Compound; Space group; Case; Method; Remark; Result
amorphous HfO2 on an amorphous In2O3 substrate; -; "Hf atom (bonded to 5 O at 1.90 to 2.17 Å; 3.1 Å from the defect's centre; 2.3 Å into the amorphous HfO2 from the interface) at an O vacancy with 2 La in place of 2 Hf beside it (charge 0; 1.6 Å into the amorphous HfO2 from the interface) in a stack"; PBEsol ΔSCF on HSE06 geometries; "atoms' shifts narrowly missed their lab check; one small model of the interface; includes a wider rearrangement of the stack; the frozen core made Hf's shifts 21% too large in test molecules"; "core-level shift (CLS) of Hf 4f from its mean binding energy inside the pristine (defect-free) amorphous HfO2 -0.23 eV; initial-state Hf 4f CLS vs. the mean line of the defect-free a-HfO2 interior -0.27 eV; final-state term in ΔEB(Hf 4f), taking the interior mean of the defect-free amorphous HfO2 as zero 0.04 eV"
amorphous HfO2 on an amorphous SiO2 substrate; -; "Hf atom (bonded to 6 O at 2.03 to 2.22 Å; 4.9 Å from the defect's centre; 3.2 Å into the amorphous HfO2 from the interface) at interstitial O (charge 0; 0.7 Å into the amorphous SiO2 from the interface) in a stack"; r2SCAN ΔSCF on HSE06 geometries; "atoms' shifts narrowly missed their lab check; one small model of the interface; includes a wider rearrangement of the stack; atoms move off their sites; the frozen core made Hf's shifts 21% too large in test molecules"; core-level shift (CLS) of Hf 4f from its mean binding energy inside the pristine (defect-free) amorphous HfO2 0.65 eV
HfO2 on SiO2/Si(001); -; "Hf atom (bonded to 6 O at 1.95 to 2.47 Å; 2.5 Å from the defect's centre; 0.6 Å into the amorphous HfO2 from the SiO2/HfO2 interface nearest the channel's upper face) at an O vacancy (charge 0; 1.6 Å into the amorphous HfO2 from the SiO2/HfO2 interface nearest the channel's upper face) in a stack"; r2SCAN ΔSCF on HSE06 geometries; "atoms' shifts narrowly missed their lab check; one small model of the interface; atoms move off their sites; the defect has rebonded away from its first site; without the defect, a final state kept from drawing electrons into an empty level; a final state kept from drawing electrons into an empty level; the frozen core made Hf's shifts 21% too large in test molecules"; Hf 4f core-level shift (CLS) referenced to the same atom in the defect-free cell -0.68 eV
amorphous HfO2 on an amorphous InGa3Zn2O8 substrate; -; "Hf atom (bonded to 6 O at 1.98 to 2.37 Å; 5.6 Å from the defect's centre; 1.3 Å into the amorphous HfO2 from the interface) at an O vacancy with added H (charge +3; 4.2 Å into the amorphous InGa3Zn2O8 from the interface) in a stack"; PBEsol ΔSCF on HSE06 geometries; "atoms' shifts narrowly missed their lab check; one small model of the interface; includes a wider rearrangement of the stack; atoms move off their sites; the passivant doesn't stay bonded at the defect; the frozen core made Hf's shifts 21% too large in test molecules"; "Hf 4f core-level shift (CLS) referenced to the same atom in the defect-free cell 0.37 eV; ΔEB^initial(Hf 4f) vs. the same atom without the defect 0.37 eV; final-state term of ΔEB(Hf 4f) relative to the same atom in the defect-free model 0.00 eV"
monoclinic HfO2; P21/c; Zr incorporated on the Hf sublattice complexed with F incorporated on the O sublattice (ZrHf–FO), charge +1, on the O site with 3 Hf at 2.04 to 2.14 Å, atom: Hf with 6 O at 2.04 to 2.22 Å and 1 F at 2.18 Å, 2.2 Å from the defect; PBEsol ΔSCF on r2SCAN geometries; "such values missed their lab check, which had only other elements; the frozen core may make Hf's shifts 10 to 20% too large"; Hf 4f core-level shift relative to the perfect crystal 0.51 eV